Simulation summary

formula & symmetry & method & CBM effective mass [m_0] \\
\hline
LaMg2NbN4 & Pmn21 & r²SCAN & 0.72 \\